Calculated properties

Ir dissolved in TiSi2 (titanium silicide) [#70] (rich limits from the elemental reference phases or the onset of spontaneous vacancy formation, neglecting secondary compound phases) was studied in optB86b-vdW on r²SCAN geometries (remark: the same calculation in r2SCAN missed its lab check; this route is in doubt), where its equilibrium activation energy for diffusion by the Ti vacancy mechanism, relative to its most stable site (Ti-rich limit) equals 8.10 eV, its activation energy for Si-vacancy-mediated diffusion at equilibrium under Ti-rich conditions, referenced to the most stable site equals 1.83 eV, its activation energy for Ti-vacancy-mediated diffusion at equilibrium under Si-rich conditions, referenced to the most stable site equals 5.80 eV and its equilibrium activation energy for diffusion by the Si vacancy mechanism, relative to its most stable site (Si-rich limit) equals 4.49 eV.
the reaction AlH3(N(CH3)3)* → AlH3* + N(CH3)3* on Ru(0001) precovered with 9.8 O per nm² (1.02 nm² cell) was studied in RPBE//rev-vdW-DF2 (remark: the barrier may be too high, as the path starts above the reactants' lowest state; any barrier to entering the layer is left out), where its saddle-point energy with respect to the gaseous reactant equals -0.64 eV.
Within LDA, the perovskite compound PbTiO3 ((110) epilayer with +2% strain along both in-plane directions, space group P1, referred to pseudocubic axes a ≤ b, monodomain, constant strain, 0 K) (remark: the same calculation in r2SCAN+rVV10 missed its lab check; the cell is polar, so this may be a frozen ferroelectric's response; one mode may be slightly unstable) is found to have an orientationally averaged static dielectric constant of 231, a through-thickness static relative permittivity of 148, a static dielectric tensor component εaa of 248, a static εr along b of 169 and a static dielectric constant along c of 276.
Within RPBE//rev-vdW-DF2, Cl loss from SiHCl3* to give SiHCl2* and Cl* on the Si-terminated (112) facet of tetragonal-phase WSi2 already carrying 6.4 Br adatoms per nm² (slab area 1.24 × 10⁻¹⁴ cm² per cell) (remark: the surface itself rearranges; the layer has a lower arrangement that the search missed; the barrier may be too high, as the path starts above the reactants' lowest state; the layer rearranges into a higher form than its reference, and a lower one may exist; the reactant is unbound in this method, so this means little) is found to have a transition-state energy relative to the adsorbed reactant of 3.30 eV.
SiF3CH3* on NiSi(010) (Ni/Si termination, cell with b < a < c) was studied in optB88-vdW//rev-vdW-DF2 (remark: the same calculation in rev-vdW-DF2 missed its lab check), where its ΔE_ads (negative for stable adsorption) equals -0.36 eV and its energy of formation from CH4(g), SiH4(g), HF(g) and H2(g) equals -4.38 eV.
Within r²SCAN, a Ga atom (bonded to 4 O; 3.66 Å from the defect) at an O vacancy holding one H (charge -1; as H on metal; the missing O was bonded to 2 Ga and 1 Zn; nearest metals Zn at 1.7 Å, Ga at 1.9 Å, Zn at 2.5 Å, Zn at 3.0 Å and Ga at 3.1 Å) in amorphous ternary oxide containing gallium and zinc in a mole ratio of 1 to 1 (remark: not checked against measurements; a learned potential made the glass; metals trap two of the electrons; includes a lasting rearrangement of the glass; without the cell's charged background, about 0.2 eV higher per unit of positive charge; with the core hole its sign may differ) is found to have an initial-state contribution to the Ga 1s binding energy shift from the average over Ga atoms in the defect-free film of -0.02 eV and a Ga 1s binding energy shift in the initial-state approximation, relative to the same atom without the defect of -0.44 eV.
Within DD-PBE0 on HSE06 geometries, a Na-for-Mg substitution complexed with a B-for-Mg substitution (NaMg–BMg) in MgO (magnesium oxide) [#225] (charge +1, spin 1/2, about C1 symmetry, nucleus: O with 5 Mg at 2.02 to 2.06 Å, 3.14 Å from the atom with the most spin) is found to have a ¹⁷O hyperfine coupling (Axx + Ayy + Azz)/3 of -2.50 MHz, an axial component of the ¹⁷O hyperfine tensor, (A∥ − A_iso)/2 of -2.75 MHz, a quadrupolar coupling constant χ of oxygen-17 of 0.82 MHz and a net unpaired spin inside the atomic Voronoi polyhedron of 0.014 electrons.
Within HSE06 ΔSCF on HSE06+D3(BJ) geometries, a W atom (bonded to 5 S at 2.37 to 2.41 Å; 2.4 Å from the defect's centre; 3.0 Å into the monolayer WS2 from the other interface) at an S vacancy (charge -1; spin moment 1 μB; 1.5 Å into the monolayer WS2 from the interface) in a stack of amorphous HfO2 on monolayer WS2 (remark: atoms' shifts narrowly missed their lab check; one small model of the interface; the mean of any spin-split line) is found to have a W 4f CLS referenced to the mean line inside the monolayer WS2 without the defect of -0.93 eV.
The reaction Pb* + 2 F* + 2 Hacac(g) → Pb vacancy + Pb(acac)2(g) + 2 HF(g) at a top Pb atom (originally bonded to 7 F) on PbF2 (β polymorph), (111) surface (periodic surface cell, 1.35 nm² in area) was studied in ωB97M-V//r²SCAN+rVV10 (remark: r2SCAN+rVV10 missed its lab check on which materials etch; may include a rearrangement of the surface; the vacancy's form may be peculiar to r2SCAN+rVV10), where its overall reaction energy per removed atom equals 2.44 eV.
Within HSE, a N-for-O substitution complexed with a Ga-for-Hf substitution (NO–GaHf) in ordered Hf0.5Zr0.5O2 [#7] (polar orthorhombic phase, Hf and Zr in alternate (001) planes, charge +1, spin 1/2, on the O site with 2 Hf and 1 Zr at a mean 2.11 Å, about C1 symmetry, nucleus: O with 1 N at 1.38 Å, 1 Hf at 2.14 Å and 1 Zr at 2.31 Å, 1.38 Å from the atom with the most spin) is found to have a principal component of A(¹⁷O) with the smallest absolute value of 11.0 MHz, a ¹⁷O A-tensor eigenvalue of intermediate magnitude of 14.5 MHz, a ¹⁷O principal hyperfine coupling constant (largest in magnitude) of -56.2 MHz and a core correction A1c to the ¹⁷O Fermi-contact hyperfine coupling of 16.6 MHz.
Within r²SCAN, a Ru-for-Zn substitution (RuZn) in zincite (ZnO) (net spin moment: 5 μB for charge +1, 4 μB for charge 0) (remark: one charge would lose its carrier to a band; such energies were too low in their lab check) is found to have a vertical photoionization energy for electron emission from charge state 0 of 0.63 eV and a vertical emission energy for radiative capture of a hole by the defect in charge state 0 of 0.63 eV.
Ru(dmbd)(CO)3 adsorbed on Al-terminated RuAl(100) precovered with 1.2 dmbd per nm² (1.61 nm² cell, dmbd: 2,3-dimethylbutadiene) was studied in rev-vdW-DF2, where its closest Ru(ads)–Al(surf) contact equals 2.82 Å, its closest O(ads)–Al(surf) contact equals 1.94 Å, its d_max(Ru-C) within the adsorbate equals 2.29 Å, its longest C-C bond length in the adsorbate equals 1.52 Å and its d_max(C-O) within the adsorbate equals 1.23 Å.
Within RPBE on r²SCAN geometries, Nb interstitial migration in VN (vanadium nitride) [#187] (remark: not checked against measurements) is found to have a migration energy in the (001) plane of 2.93 eV, an upper bound on the migration barrier for three-dimensional diffusion of 3.16 eV, a dissolution energy of Nb at the rate-limiting saddle point (reference: bulk niobium) of 12.18 eV, a true interstitial energy above the ground-state configuration on a host lattice site of 2.14 eV and a migration barrier for purely interstitial diffusion, without occupying a host lattice site of 2.47 eV.
the SiH3Cl* → SiH2Cl* + H* step on Si-terminated TaSi2(10-12) at a CH3 precoverage of 7.9 nm⁻² (slab area 1.53 × 10⁻¹⁴ cm² per cell) was studied in rev-vdW-DF2 (remark: this method missed its lab check on clean surfaces' barriers; the surface itself rearranges; an adsorbed state may be short-lived; it may split as it lands; the layer has a lower arrangement that the search missed), where its transition-state energy relative to the adsorbed reactant equals 0.08 eV.
The P self-interstitial (P_i) in zinc-blende InP (net spin moment: 1 μB for charge 0, 0 μB for charge -1) was studied in r²SCAN (remark: one charge would lose its carrier to a band; this method missed its lab check), where its charge-state transition level (-/0) referenced to the VBM equals 1.06 eV and its charge-state transition level (-/0) under the CBM equals -0.03 eV.
Within rev-vdW-DF2, the band of the Si-O stretch of OH bonded to Si (mixed with the motion of the slab's own bonds; the higher in wavenumber of 2 such; one mode per cell) at the reacting site before the step O-MoCl4* + H2O → O-MoCl3(OH)* + HCl (earlier: MoCl5 binds at O-H and loses Cl as HCl) on SiO2(101) (α-cristobalite, 4.9 single silanols/nm²) (computational cell 1.6 nm² in area) (remark: not checked against measurements) is found to have an out-of-plane IR intensity per cell of 7.9 km/mol.
A Ga atom (bonded to 5 O; to 4 O without the defect; 2.72 Å from the defect) at interstitial H (charge -1; as a hydroxyl; nearest metals Ga at 2.4 Å, Ga at 2.5 Å, Ga at 2.5 Å, Ga at 2.7 Å and Ga at 2.8 Å) in amorphous In-Ga oxide (In:Ga = 1:5) was studied in r²SCAN (remark: such values missed their lab check; a learned potential made the glass; metals trap two of the electrons, and in HSE06 such forms are almost never as stable as charge +1; the sign means little, as η is near 1), where its ⁷¹Ga quadrupolar coupling constant C_Q equals -16.5 MHz and its asymmetry parameter η of the electric field gradient tensor equals 0.98.
A free-standing (110) slab, 1.17 nm thick, of Nb [#229] (thickness: 5 atomic layers, top-side adsorbate: ordered H at 6.4 atoms/nm², temperature: 300 K, transport direction: [001]) was studied in r²SCAN (remark: not checked against measurements), where its width-normalized ballistic conductance equals 22.5 G₀/nm, its area-specific ballistic conductance G_bal/A equals 1.49 ×10¹⁵ S/m², its ballistic G/A as a fraction of the bulk value equals 0.779, its σ/σ_bulk (same constant τ) equals 0.681 and its ballistic conductance normalized to the clean-film value in the same crystallographic direction equals 0.902.
An O atom (bonded to 2 Ga and 1 Zn; 2.69 Å from the defect) at an O vacancy (charge +2; the missing O was bonded to 1 In and 2 Ga; nearest metals Ga at 2.0 Å, In at 2.4 Å, Ga at 3.0 Å, Ga at 3.1 Å and Ga at 3.2 Å) in amorphous oxide with a metal composition of In:Ga:Zn = 1:2:1 was studied in LAK on r²SCAN geometries (remark: such values missed their lab check; a learned potential made the glass), where its C_Q (e²qQ/h) of ¹⁷O equals -4.84 MHz.
gaseous ZrBr4 (name: zirconium tetrabromide) was studied in binary-encounter-Bethe (BEB) theory on G0W0 levels//ωB97X-D3(BJ) (remark: not checked against measurements), where its σ_max (total electron-impact ionization) equals 20.9 Å² and its energy of the electron-impact ionisation cross-section maximum equals 62 eV.
Within RPBE, migration of W along a Σ3 [1-10](112) symmetric tilt grain boundary in fcc-Rh (remark: the same calculation in r2SCAN missed its lab check) is found to have an activation energy Q for diffusion parallel to [1-10], incl. any defect formation of 2.69 eV, an activation energy Q for diffusion parallel to [11-1], incl. any defect formation of 2.68 eV, an activation energy difference relative to bulk diffusion, along the easiest direction of -1.22 eV and an Ea,gb(min) − Ea,bulk + ΔE_seg of -1.27 eV.
The band of the antisymmetric C-H stretch of CH3 bonded to Si (2 modes per cell) at the reacting site after the step SiH3CH3(g) → SiH3* + CH3* (at two bonded surface atoms (bare Si and bare Si)) on otherwise H-passivated (110) surface of Si (computational cell 1.3 nm² in area) was studied in rev-vdW-DF2 (remark: the product may have lower forms), where its average length of the stretching bonds equals 1.102 Å.
Within r²SCAN + one-dimensional multiphonon theory with HSE06 coupling, a Co-for-Ga substitution (CoGa) in beta-Ga2O3 (Ga site with 6 O ligands, mean bond length 2.00 Å, net spin moment 0 μB when the charge is 0 and 1 μB when it is -1, metastable geometry at charge -1) (remark: the spin is unsure; a lower electronic state was found; a real capture probably passes through an excited state; other routes probably dominate; depends on where the coupling is taken; such values missed their lab check badly, and real capture can be far faster) is found to have a direct MPE electron capture cross section at room temperature (initial charge 0) of 1.2e-21 cm².
A Ge-for-La substitution (GeLa) in A-La2O3 (net magnetization 1 μB (q = 0), 0 μB (q = -1), metastable geometry for q = -1) was studied in HISS + one-dimensional multiphonon theory with HSE06 coupling (remark: one charge is never the lowest (negative U); one vibration describes it poorly; depends on where the coupling is taken; such values missed their lab check badly, and real capture can be far faster), where its direct MPE electron capture cross section at room temperature (initial charge 0) equals 1.9e-16 cm².